{"formula": "amorphous Sb–Te–Se (5 at.% Sb, 20 at.% Te and 75 at.% Se)", "xc": "r2SCAN+rVV10", "remark": "a learned potential made the glass", "material density [g/cm³]": 4.717, "modulus of elasticity [GPa]": 14.1, "⟨CN⟩": 2.11, "average bond length [Å]": 2.497, "energy of formation from the elements [eV/atom]": 0.0684}
{"formula": "amorphous Zn28Ga26In26Ge20 oxide", "xc": "r2SCAN with HSE06's shift", "remark": "a learned potential made the glass", "refractive index (633 nm)": 1.949}
{"formula": "amorphous YSiBAlOx (Y:Si:B:Al = 35:30:27:8)", "xc": "r2SCAN with HSE06's shift", "remark": "a learned potential made the glass", "computed Tauc band gap [eV]": 6.50, "refractive index (633 nm)": 1.729}
{"formula": "amorphous InGeWOx (In:Ge:W = 50:30:20)", "xc": "r2SCAN+rVV10", "remark": "a learned potential made the glass", "material density [g/cm³]": 6.237, "modulus of elasticity [GPa]": 80.8, "average cation coordination number": 5.29, "average bond length [Å]": 2.005, "energy of formation from the elements [eV/atom]": -1.91}
{"formula": "amorphous SnGeWOx (Sn:Ge:W = 52:28:20)", "xc": "r2SCAN+rVV10", "remark": "a learned potential made the glass", "material density [g/cm³]": 5.824, "modulus of elasticity [GPa]": 81.4, "average cation coordination number": 5.30, "average bond length [Å]": 1.954, "energy of formation from the elements [eV/atom]": -1.81}
{"formula": "amorphous B–C–N (26 at.% B, 65 at.% C and 9 at.% N, 3.010 g/cc)", "xc": "r2SCAN with HSE06's shift", "remark": "a learned potential made the glass; this method failed a lab check: refractive index", "refractive index (633 nm)": 2.969}
{"formula": "amorphous Ge–Se (29 at.% Ge and 71 at.% Se)", "xc": "HSE", "remark": "a learned potential made the glass", "computed Eg excluding tail states [eV]": 2.37}
{"formula": "amorphous Si-Ca-B-O-N (cation ratio Si:Ca:B = 68:20:12, N/(N+O) = 0.6)", "xc": "r2SCAN+rVV10", "remark": "a learned potential made the glass", "average bond length [Å]": 1.905, "energy of formation from the elements [eV/atom]": -1.85}
{"formula": "amorphous Si0.093B0.648C0.259:H (46 at.% H, 1.789 g/cc)", "xc": "r²SCAN", "remark": "a learned potential made the glass", "static dielectric constant": 7.01}
{"formula": "amorphous B-Si-O-N (cation ratio B:Si = 54:46, N/(N+O) = 0.33)", "xc": "r²SCAN", "remark": "a learned potential made the glass", "static dielectric constant": 4.40}
{"formula": "amorphous MoB (atomic ratio Mo:B = 60:40)", "xc": "r²SCAN", "remark": "a learned potential made the glass", "material density [g/cm³]": 8.608, "⟨CN⟩": 11.4, "average bond length [Å]": 2.570, "energy of formation from the elements [eV/atom]": -0.0905}
{"formula": "amorphous AlSiYOx (Al:Si:Y = 40.5:33.5:26)", "xc": "a learned potential", "mass density ρm [g/cm³]": 3.345, "number of atoms per unit volume [atoms/nm³]": 76.62, "average cation coordination number": 4.79}
{"formula": "amorphous SiBKOx (Si:B:K = 63:21:16)", "xc": "r²SCAN", "remark": "a learned potential made the glass", "static dielectric constant": 4.68}
{"formula": "amorphous Si56B34P10 oxide", "xc": "r²SCAN", "remark": "a learned potential made the glass", "static dielectric constant": 3.61}
{"formula": "amorphous Hf-Sc-O-N (cation ratio Hf:Sc = 52:48, N/(N+O) = 0.5)", "xc": "r2SCAN+rVV10", "remark": "a learned potential made the glass", "material density [g/cm³]": 7.299, "modulus of elasticity [GPa]": 155, "average cation coordination number": 5.66, "average bond length [Å]": 2.142, "energy of formation from the elements [eV/atom]": -2.73}
{"formula": "amorphous TiNbTaHfOx (Ti:Nb:Ta:Hf = 30:26:24:20)", "xc": "r²SCAN", "remark": "a learned potential made the glass", "static dielectric constant": 22.5}
{"formula": "amorphous Si79B21 oxynitride with 71% N", "xc": "r2SCAN+rVV10", "remark": "a learned potential made the glass", "material density [g/cm³]": 2.764, "modulus of elasticity [GPa]": 193, "average cation coordination number": 3.81, "average bond length [Å]": 1.669, "energy of formation from the elements [eV/atom]": -1.50}
{"formula": "amorphous Si-B-O-N (cation ratio Si:B = 95:5, N/(N+O) = 0.05)", "xc": "r2SCAN+rVV10", "remark": "a learned potential made the glass", "material density [g/cm³]": 2.266, "modulus of elasticity [GPa]": 74.5, "average cation coordination number": 3.94, "average bond length [Å]": 1.619, "energy of formation from the elements [eV/atom]": -2.82}
{"formula": "amorphous SnZnHfInOx (Sn:Zn:Hf:In = 51:24:14:11)", "xc": "r2SCAN with HSE06's shift", "remark": "a learned potential made the glass", "refractive index (633 nm)": 2.061}
{"formula": "amorphous Ge–Sb–Se (15 at.% Ge, 35 at.% Sb and 50 at.% Se)", "xc": "r2SCAN+rVV10", "remark": "a learned potential made the glass", "material density [g/cm³]": 5.188, "modulus of elasticity [GPa]": 23.2, "⟨CN⟩": 2.75, "average bond length [Å]": 2.612, "energy of formation from the elements [eV/atom]": -0.125}
{"formula": "amorphous Sb40Ge20Si10S30", "xc": "r2SCAN with HSE06's shift", "remark": "a learned potential made the glass", "refractive index (1550 nm)": 3.908}
{"formula": "amorphous Ge–Si–S (50 at.% Ge, 8 at.% Si and 42 at.% S)", "xc": "r2SCAN+rVV10", "remark": "a learned potential made the glass", "material density [g/cm³]": 3.657, "modulus of elasticity [GPa]": 43.1, "⟨CN⟩": 3.12, "average bond length [Å]": 2.354, "energy of formation from the elements [eV/atom]": -0.181}
{"formula": "amorphous B65Al35 oxide", "xc": "r²SCAN", "remark": "a learned potential made the glass", "static dielectric constant": 4.61}
{"formula": "amorphous Ge36Te50Se14", "xc": "r2SCAN with HSE06's shift", "remark": "a learned potential made the glass; this method failed a lab check: Tauc gap, between like materials", "computed Tauc band gap [eV]": 0.551}
{"formula": "amorphous SiAlYBOx (Si:Al:Y:B = 31:25:24:20)", "xc": "r²SCAN", "remark": "a learned potential made the glass", "static dielectric constant": 7.81}
{"formula": "amorphous FeCoB (atomic ratio Fe:Co:B = 80:10:10)", "xc": "r²SCAN", "remark": "a learned potential made the glass", "material density [g/cm³]": 7.612, "⟨CN⟩": 12.5, "average bond length [Å]": 2.532, "energy of formation from the elements [eV/atom]": 0.0706}
{"formula": "amorphous Bi50Zr50 oxide", "xc": "r2SCAN with HSE06's shift", "remark": "a learned potential made the glass", "computed Tauc band gap [eV]": 3.65, "refractive index (633 nm)": 2.275}
{"formula": "amorphous Ti50Ta25Zr25 oxide", "xc": "r2SCAN with HSE06's shift", "remark": "a learned potential made the glass", "computed Tauc band gap [eV]": 4.23, "refractive index (633 nm)": 2.262}
{"formula": "amorphous Ag–As–S (18 at.% Ag, 20 at.% As and 62 at.% S)", "xc": "r2SCAN with HSE06's shift", "remark": "a learned potential made the glass; this method failed a lab check: Tauc gap, between like materials", "computed Tauc band gap [eV]": 1.55}
{"formula": "amorphous Si-Y-Al-O-N (cation ratio Si:Y:Al = 67:25:8, N/(N+O) = 0.25)", "xc": "r2SCAN+rVV10", "remark": "a learned potential made the glass", "material density [g/cm³]": 3.300, "modulus of elasticity [GPa]": 111, "average cation coordination number": 4.61, "average bond length [Å]": 1.903, "energy of formation from the elements [eV/atom]": -2.68}
{"formula": "amorphous SiYAlOx (Si:Y:Al = 50:28:22)", "xc": "r2SCAN+rVV10", "remark": "a learned potential made the glass", "material density [g/cm³]": 3.415, "modulus of elasticity [GPa]": 96.9, "average cation coordination number": 4.77, "average bond length [Å]": 1.917, "energy of formation from the elements [eV/atom]": -3.28}
{"formula": "amorphous SiZrBOx (Si:Zr:B = 69:24:7)", "xc": "r2SCAN with HSE06's shift", "remark": "a learned potential made the glass", "computed Tauc band gap [eV]": 5.96, "refractive index (633 nm)": 1.599}